DFT results

r2SCAN gives TiAl3-type Ni3Ta a formation energy of -0.34 eV per atom.
r2SCAN predicts that ErYAl intermetallic (Pnma, orthorhombic) has a formation energy of -0.34 eV per atom.
r2SCAN+rVV10 gives Ag2AsKSe4 (I-42m, tetragonal) a formation energy of -0.40 eV per atom.
r2SCAN+rVV10 predicts that bismuth aluminum selenide (BiAl2Se4) (P4/nnc, tetragonal) has a formation energy of -0.85 eV per atom.
r2SCAN gives Hf2MoAl (P4/mmm) a formation energy of -0.32 eV per atom.
r2SCAN gives calcium niobium oxide (Ca2Nb5O9) (P4/mmm, tetragonal) a formation energy of -2.71 eV per atom.
r2SCAN gives iron iridium boride (Fe9Ir3B4) (Pm, monoclinic) a formation energy of -0.19 eV per atom.
r2SCAN gives barium aluminum arsenide (Ba3AlAs3) (Cmce, orthorhombic) a formation energy of -1.28 eV per atom.
r2SCAN predicts that half-Heusler GaLiSn (F-43m, cubic) has a formation energy of -0.31 eV per atom.
HSEsol gives cubic perovskite GeO3Sr a formation energy of -2.40 eV per atom.
r2SCAN gives calcium ruthenium silicide (CaRuSi) (P4/nmm, tetragonal) a formation energy of -0.72 eV per atom.
r2SCAN+rVV10 predicts that lanthanum germanide (LaGe) (Pnma, orthorhombic) has a formation energy of -0.95 eV per atom.
r2SCAN+rVV10 predicts that AsBiMg2O6 (Cmcm, orthorhombic) has a formation energy of -2.13 eV per atom.
r2SCAN+U+rVV10 gives copper chromium oxide (Cu5Cr2O10) (P-1, triclinic) a formation energy of -1.14 eV per atom.
r2SCAN+rVV10 gives scandium zirconium antimonide (Sc3Zr2Sb3) (P6_3/mcm, hexagonal) a formation energy of -0.94 eV per atom.
r2SCAN+U predicts that titanium tin oxide (TiSnO4) (P-42_1m, tetragonal) has a formation energy of -2.60 eV per atom.
r2SCAN gives lutetium tungsten nitride (LuWN3) (C2/c, monoclinic) a formation energy of -1.18 eV per atom.
HSE06 gives lutetium tantalum oxide (LuTa7O19) (P-6c2, hexagonal) a formation energy of -3.03 eV per atom.
r2SCAN gives strontium zirconium nitride (Sr4ZrN4) (P-1, triclinic) a formation energy of -1.13 eV per atom.
r2SCAN+rVV10 gives silver indium telluride (Ag2InTe3) (Imm2, orthorhombic) a formation energy of -0.18 eV per atom.
r2SCAN gives O7Te3Tl2 (P-1, triclinic) a formation energy of -1.04 eV per atom.
r2SCAN+rVV10 gives GeHgLi2Se4 (I-42m, tetragonal) a formation energy of -0.74 eV per atom.
r2SCAN predicts that strontium aluminum oxide (SrAl2O4) (Cmcm, orthorhombic) has a formation energy of -3.09 eV per atom. As measured, SrAl2O4 (SOL-A) has a formation enthalpy of -559.4 kcal/mol (298 K).
r2SCAN predicts that Pd5Sn2 intermetallic (Pnma, orthorhombic) has a formation energy of -0.49 eV per atom.